First-principles data

PET-MAD-S 1.6 (machine-learned potential) predicts that Al$_8$P$_3$As$_5$ in Cm, #8 (Cm order with 33% unlike pairs) has a configurational energy relative to the ordered Cm structure containing 46% unlike pairs of -0.233 meV atom⁻¹.
r2SCAN+D3(BJ) predicts that Sn$_4$S$_3$Se$_5$ in Cm, #8 (Cm order with 33% unlike pairs) (remark: doubtful: it includes the strain energy of another functional's geometry) has a configurational energy relative to the ordered Cm structure containing 46% unlike pairs of 2.157 meV atom⁻¹.
PBE+D3(BJ) predicts that In2GaAlP4 in P1 (P1 order with 58% unlike pairs) has a configurational energy relative to the ordered Cm structure containing 46% unlike pairs of -11.48 meV atom⁻¹.
HSE06 predicts that triclinic Al₂GaInSb₄ in P1 (P1 configuration, 50% heteroatomic pairs) (remark: doubtful: it includes the strain energy of another functional's geometry) has a configurational energy relative to the ordered Cm structure containing 46% unlike pairs of 0.674 meV atom⁻¹.
PBE gives CdHgZn$_2$S$_4$ in P1, #1 (P1 order with 58% unlike pairs) (remark: doubtful: it includes the strain energy of another functional's geometry) a configurational energy relative to the ordered Cm structure containing 46% unlike pairs of -14.30 meV atom⁻¹.